First-principles data

formula, space group, case, theory, remark, change in total cell magnetization due to one vacancy [μB]
tetragonal TaNbN, P4/nmm, neutral vacancy on the N sublattice, r2SCAN, -, 0.00
rhombohedral Ca3TeO6, R-3, neutral vacancy on the O sublattice, r2SCAN, -, 0.00
spinel CoCr2O4, Fd-3m, neutral O vacancy, r2SCAN+U, -, 0.00
orthorhombic Ni3(AsO4)2, -, neutral vacancy on the Ni sublattice, r2SCAN+U, -, -4
monoclinic GaRuO4, P2/c, neutral vacancy on the O sublattice, r2SCAN, -, 0.00
monoclinic ZnWO4, P2/c, neutral vacancy on the O sublattice, r2SCAN, -, 0.00
orthorhombic Na2Pt3Ga5, Ibam, neutral vacancy on the Ga sublattice, r2SCAN, -, 0.00
tetragonal Sc2PdAl8, P4/mmm, neutral vacancy on the Sc sublattice, r2SCAN, -, 0.00
wurtsalt ZnZrN2, P3m1, neutral Zn vacancy, r2SCAN, -, 0.00
orthorhombic RbCu2TaSe4, Ama2, neutral vacancy on the Cu sublattice, r2SCAN, -, 0.00
orthorhombic CuPdS2, Pmna, neutral vacancy on the Pd sublattice, r2SCAN+rVV10, -, 0.00
NiSn(BO3)2, R-3, neutral Ni vacancy, r2SCAN+U, -, -4
rhombohedral ZnAlAsSe, R3m, neutral vacancy on the Se sublattice, r2SCANh, -, 0.00
tetragonal HgBeSe2, I-42d, neutral vacancy on the Se sublattice, r2SCAN+rVV10, -, 0.00
monoclinic AgMg2InSe4, Cm, neutral vacancy on the Se sublattice, r2SCAN, -, 0.00
orthorhombic Ca3LaMn2O8, Amm2, neutral vacancy on the O sublattice, r2SCAN, -, 0.00
β-Gd2Mo3O12, P-421m, neutral vacancy on the O sublattice, r2SCAN, -, 0.00
tetragonal ZrSiO4, I41/amd, neutral vacancy on the Si sublattice, r2SCAN, -, 0.00
monoclinic Ca2ZrTiO6, P21/m, neutral vacancy on the O sublattice, r2SCAN, unsure, 0.00
orthorhombic Er4AlS2, Cmcm, neutral vacancy on the S sublattice, r2SCAN, 4f moments left out, 0.00
BaCuScS3, Cmcm, neutral Cu vacancy, r2SCAN, -, 0.00
orthorhombic TiPtSi, Pnma, neutral vacancy on the Pt sublattice, r2SCAN, -, 0.00
trigonal TiVSiC, P-3m1, neutral vacancy on the Si sublattice, r2SCAN, -, 0.95
rhombohedral GaAlAsP, R3m, neutral vacancy on the Al sublattice, r2SCAN, -, 2.81
orthorhombic Sr3MoN4, Pbca, neutral vacancy on the N sublattice, r2SCAN, -, 1
orthorhombic Zr2TiN, Immm, neutral vacancy on the N sublattice, r2SCAN, -, 0.00
tetragonal AgGaSnSe4, I-4, neutral vacancy on the Se sublattice, r2SCAN+rVV10, -, 0.00
rhombohedral BiFeO3, -, neutral vacancy on the O sublattice, r2SCAN+U, -, 0.00
tetragonal Ag2CdGeTe4, I-4, neutral vacancy on the Te sublattice, r2SCAN, -, 0.00
cubic Ti3ON3, I-43m, neutral vacancy on the N sublattice, r2SCAN, -, 0.00
rhombohedral Mn4Co3, R-3, neutral vacancy on the Mn sublattice, r2SCAN, -, 8.21
LaAu, Pnma, neutral La vacancy, r2SCAN, -, 0.00